Q: What does GGA-PBE give for CoNiB2 in Amm2 (remark: doubtful: it includes the strain energy of another functional's geometry)?
A: The formation energy per atom is -0.30 eV/atom.

Q: What does vdW-DF-cx give for tetragonal Mn2Co3Ni3 in P-4m2, #115 (remark: doubtful)?
A: The formation energy per atom is 0.00 eV/atom.

Q: What does GGA-PBEsol give for TiSiN2O in Cc?
A: The formation energy per atom is -1.76 eV/atom.

Task: estimate the LDA result for monoclinic In3Al2GaS3Se3 in Cm, #8 (remark: doubtful: it includes the strain energy of another functional's geometry).
Answer: formation energy per atom -0.61 eV/atom

Task: estimate the GGA-PBE result for B2 AlNi in Pm-3m, #221.
Answer: formation energy per atom -0.66 eV/atom
In the lab, AlNi (Pm-3m) shows a formation enthalpy of -117 kJ/mol.

Task: estimate the GGA-PBEsol result for orthorhombic HfNb2C3 in Immm, #71.
Answer: formation energy per atom -0.79 eV/atom

Q: What does GGA-PBE give for monoclinic SnSi5Ge3C3 in Cm, #8?
A: The formation energy per atom is 0.35 eV/atom.

Q: What does GGA-PBEsol give for monoclinic ordered PbBiFeZr0.5Ti0.5O6 in C2, #5 (remark: not the ground state)?
A: The formation energy per atom is -1.84 eV/atom.

Task: estimate the PBE+D3(BJ) result for claudetite (arsenic trioxide) in P21/c, #14.
Answer: formation energy per atom -1.19 eV/atom
In experiments on As2O3 (P21/c), the formation enthalpy is -653 kJ/mol (monoclinic, 298 K).

Q: What does MACE-MPA-0 (machine-learned potential) give for chalcopyrite AgGaSe2 in I-42d?
A: The formation energy per atom is -0.47 eV/atom.
In the lab, AgGaSe2 (I-42d) shows a formation enthalpy of -239.4 kJ/mol (298 K, EMF).

Q: What does r²SCAN give for monoclinic silver telluride (remark: doubtful: it includes the strain energy of another functional's geometry)?
A: The formation energy per atom is -0.08 eV/atom.
In the lab, it shows a formation enthalpy of -36 kJ/mol (298.15 K).

Q: What does GGA-PBE give for cubic MgSn3Se4 in Pm-3m, #221?
A: The formation energy per atom is -0.58 eV/atom.

Task: estimate the GGA-PBEsol result for monoclinic MgPb4SnS6 in P2/m, #10 (remark: doubtful: it includes the strain energy of another functional's geometry).
Answer: formation energy per atom -0.66 eV/atom

Task: estimate the MACE-MPA-0 (machine-learned potential) result for CaZn4Cu in Cmmm.
Answer: formation energy per atom -0.23 eV/atom

Task: estimate the r²SCAN result for monoclinic ordered SnPb3Se2.5S1.5 in Pm, #6 (remark: doubtful: it includes the strain energy of another functional's geometry).
Answer: formation energy per atom -0.60 eV/atom

Q: What does WC give for Ga4AsP3 in P-43m?
A: The formation energy per atom is -0.36 eV/atom.

Q: What does r2SCAN+rVV10 give for a 2D form of TaRhTe2S2 (remark: doubtful: it includes the strain energy of another functional's geometry)?
A: The formation energy per atom is -0.70 eV/atom.

Q: What does rSCAN give for monoclinic titanium orthosilicate in P21, #4 (remark: doubtful: it includes the strain energy of another functional's geometry)?
A: The formation energy per atom is -3.12 eV/atom.

Q: What does vdW-DF-cx give for orthorhombic NiCu2 in Immm, #71 (remark: doubtful: it includes the strain energy of another functional's geometry)?
A: The formation energy per atom is 0.03 eV/atom.

Task: estimate the GGA-PBE result for Zr2HfTiO8 in Immm.
Answer: formation energy per atom -3.32 eV/atom

Task: estimate the GGA-PBEsol result for orthorhombic ordered PtGe0.5Si0.5 in Pmma, #51 (remark: doubtful: it includes the strain energy of another functional's geometry).
Answer: formation energy per atom -0.53 eV/atom

Q: What does LDA give for a 2D form of orthorhombic ordered Zr0.75Ti0.25Se2 in Pmm2, #25 (1 layer) (remark: doubtful: it includes the strain energy of another functional's geometry)?
A: The formation energy per atom is -1.09 eV/atom.

Q: What does LDA give for hexagonal AuScO2 in P63/mmc, #194 (remark: doubtful: it includes the strain energy of another functional's geometry)?
A: The formation energy per atom is -2.52 eV/atom.

Task: estimate the GGA-PBEsol result for monoclinic Ti4AlSi3 in Pm, #6.
Answer: formation energy per atom -0.71 eV/atom